Computed values

When the cleavage of the Si–N bond of the silicon nitride cluster model SiF3-N(SiH3)2 by H3PO4 in aqueous solution (6 additional explicit H₂O, etchant at 1 mol L⁻¹, associative reaction path) is calculated with ωB97M-V/C-PCM//B3LYP-D4 (remark: this method missed its lab check; ωB97M-V's Si-N barriers are far below those from measured etch rates), the Gibbs energy barrier at 25 °C (largest rise from the reactants or any minimum reached first) is 50.8 kJ/mol and the log10 of the Eyring rate per bond in s⁻¹ (25 °C, 1 mol/L of etchant) is 3.9.

When Hf-site La complexed with Hf-site La in m-hafnium oxide (charge -1, spin 1/2, about C1 symmetry, nucleus: O with 3 Hf at 2.05 to 2.17 Å, 2.8 Å from the atom with the most spin) is calculated with HSE06 (remark: this charge is never the stable one), the isotropic ¹⁷O hyperfine coupling a is -6.88 MHz, the axial ¹⁷O hyperfine coupling b (A∥ = a + 2b) is -5.63 MHz, the quadrupole coupling eQVzz/h of ¹⁷O is 1.40 MHz, the field-gradient asymmetry η is 0.67, the net spin on the atom (in its Voronoi cell) is 0.031 electrons and the net s spin on the atom (in its PAW sphere) is 0.001 electrons.

We ran LAK on r2SCAN geometries on an H atom (neighbours Ga at 1.68 Å (which has 4 O), Ga at 1.93 Å (3 O); nearest O at 2.58 and 2.60 Å) at an O vacancy holding one H (charge 0; as H on metal; the missing O was bonded to 3 Ga; nearest metals Ga at 1.7 Å, Ga at 1.9 Å, Ga at 2.2 Å, Ga at 3.0 Å and Zn at 3.4 Å) in amorphous InGaZnO4 (cooled at 3 K/ps) (remark: not checked against measurements; a learned potential made the glass; this form is never the stable one in HSE06) and found that its isotropic ¹H hyperfine coupling is 143 MHz, its principal ¹H hyperfine value (smallest in size) is 133 MHz, its principal ¹H hyperfine value (middle in size) is 134 MHz and its principal ¹H hyperfine value (largest in size) is 161 MHz.

We ran G0W0@ωB97X-D3(BJ)//ωB97X-D3(BJ) on gaseous Mo(CO)2(PF3) (name: dicarbonyl(trifluorophosphine)molybdenum) (remark: not checked against measurements) and found that its binding energy of occupied level 13 (counted from the highest, with levels of like energy grouped) is 18.0 eV, its binding energy of occupied level 14 (counted from the highest, with levels of like energy grouped) is 18.5 eV, its binding energy of occupied level 15 (counted from the highest, with levels of like energy grouped) is 18.7 eV, its binding energy of occupied level 16 (counted from the highest, with levels of like energy grouped) is 22.0 eV, its binding energy of occupied level 17 (counted from the highest, with levels of like energy grouped) is 33.5 eV and its binding energy of occupied level 18 (counted from the highest, with levels of like energy grouped) is 37.6 eV.

We ran RPBE//rev-vdW-DF2 on CHCHCHCHCHCH* dissociation to CHCHCHCCHCH* + H* at the (100) surface of rhodium and found that its activation barrier from the adsorbed reactant is 0.62 eV.

We ran HSE06 on r2SCAN geometries on an extra Na atom in amorphous Ga2O3 (charge +1, mean over cells) (remark: not checked against measurements; a learned potential made the glass) and found that its barrier to migrate 10 Å from its lowest site is 2.42 eV.

When an ordered monolayer of the alcohol C10H5F17O (R-OH → RO* + ½ H2, R = 1H,1H,2H,2H-perfluorodecyl) on clean silver (111) surface (packing density 3.47 molecules/nm², 1 per supercell) is calculated with optB88-vdW on rev-vdW-DF2 geometries (remark: not checked against measurements), the reaction energy per molecule (from the uncoated surface and the gas, negative if favourable) is -0.95 eV.

We ran r2SCAN on r2SCAN+rVV10 geometries on an O atom (in C6H16O4V; bonded to H and V; accepting 2 H bonds from O, donating an H bond to O; one of 2 alike) of the adsorbed product of the step O-VO(OiPr)2* + H2O → O-V(OH)2(OiPr)2* (earlier: VO(OiPr)3 binds at O-H and loses OiPr as iPrOH) on (101) surface of α-cristobalite SiO2 with a single-silanol density of 4.9 nm⁻² (θ = 0.61 nm⁻²) (remark: the product may have lower forms) and found that its Bader charge of O (ground state) is -1.25 e, its Bader charge of O (with the core hole, counting its charge) is -0.81 e, its adsorbate's gain of Bader electrons with the core hole (which overstates the charge transfer) is 0.17 and its range of the initial-state O 1s shifts over the like atoms (highest less lowest) is 0.27 eV.

When the aqueous cleavage of the Si-H bond of Si(GeH3)3-H (a cluster model of SiGe) by OH⁻ with N(CH3)4⁺ (3 further explicit waters, etchant at 1 mol/L, its parts already together, associative path) is calculated with ωB97M-V/SMD//B3LYP-D4 (remark: this method missed its lab check), the Gibbs energy barrier at 25 °C (largest rise from the reactants or any minimum reached first) is 81.4 kJ/mol and the log10 of the Eyring rate per bond in s⁻¹ (25 °C, 1 mol/L of preassociated etchant) is -1.5.

When O-site Cl complexed with a F interstitial defect in monoclinic zirconia in No. 14 (charge +1, spin 1/2, on the O site with 3 Zr at a mean 2.09 Å, about C1 symmetry, nucleus: Zr with 7 O at 2.06 to 2.26 Å, 2.26 Å from the atom with the most spin) is calculated with HSE06 (remark: this charge is never the stable one; the isotropic part is numerically unsure by about 3 MHz; the isotropic part lacks core polarization), the principal ⁹¹Zr hyperfine value (smallest in size) is 7.78 MHz, the principal ⁹¹Zr hyperfine value (middle in size) is 7.96 MHz and the principal ⁹¹Zr hyperfine value (largest in size) is 9.18 MHz.

We ran harmonic transition-state theory on rev-vdW-DF2 on the reaction IrF6* → IrF5* + F* on Al/Ir-terminated IrAl(110) precovered with 2.9 CH3CH(CH2)CH3 per nm² (1.02 nm² cell) (remark: this method missed its lab check on clean surfaces' barriers; any barrier to entering the layer is left out; may be too fast, as any rise to the separated fragments isn't counted) and found that its log10 of the reaction probability per collision from the gas (300 °C, if the layer doesn't block it) is 0.0.

When Zn on In's site next to interstitial F in bixbyite In2O3 in Ia-3 (charge -1, spin 1/2, on the In site with 6 O at a mean 2.18 Å, about C1 symmetry, nucleus: O with 3 In at 2.11 to 2.17 Å and 1 Zn at 2.28 Å, 2.63 Å from the atom with the most spin) is calculated with PBEsol on HSE06 geometries, the isotropic ¹⁷O hyperfine coupling a is -16.5 MHz, the axial ¹⁷O hyperfine coupling b (A∥ = a + 2b) is -23.1 MHz and the net spin on the atom (in its Voronoi cell) is 0.147 electrons.

We ran r2SCAN on a Zn atom (bonded to 4 O; 3.42 Å from the defect) at interstitial H (charge -1; as a hydroxyl; nearest metals Ga at 2.4 Å, Ga at 2.5 Å, Ga at 2.6 Å, Ga at 2.8 Å and Zn at 3.0 Å) in amorphous Ga-Zn oxide (Ga:Zn = 2:1) (remark: such values missed their lab check; a learned potential made the glass; metals trap two of the electrons; includes a lasting rearrangement of the glass) and found that its quadrupole coupling C_Q of ⁶⁷Zn is 24.3 MHz and its field-gradient asymmetry η is 0.31.

When adsorbed Ru(C2H4)Cl3 on Al/Ru-terminated RuAl(110) is calculated with rev-vdW-DF2, the shortest bond from adsorbate Ru to surface Al is 2.31 Å, the shortest bond from adsorbate Ru to surface Ru is 3.06 Å, the shortest bond from adsorbate C to surface Ru is 2.19 Å, the shortest bond from adsorbate Cl to surface Ru is 2.38 Å, the Ru-C bond length within the adsorbate is 2.26 Å and the C-C bond length within the adsorbate is 1.45 Å.

We ran RPBE//rev-vdW-DF2 on the reaction Ni(acac)* → Ni(CH3C(O)CHC(CH2)O)* + H* on Si-terminated NiSi2(111) (acac: acetylacetonate) (remark: the barrier may be too low, as DFT didn't follow the whole path) and found that its activation barrier from the adsorbed reactant is 0.79 eV.

We ran HSE06 + one-dimensional multiphonon theory on La-site Ti in hexagonal lanthanum oxide (total magnetic moment 1 μB for q = +2 and 0 μB for q = +1) (remark: the host also self-traps holes; from an extrapolated curve; such values missed their lab check badly, and real capture can be far faster) and found that its direct multiphonon capture cross-section at 300 K (hole capture at charge +1) is 1.4e-17 cm², its direct multiphonon capture cross-section at 150 K (hole capture at charge +1) is 2.6e-18 cm², its direct multiphonon capture cross-section at 450 K (hole capture at charge +1) is 2.9e-17 cm², its direct multiphonon capture coefficient at 300 K (hole capture at charge +1) is 1.1e-10 cm³/s and its activation energy of the capture cross-section near 300 K (hole capture at charge +1) is 0.05 eV.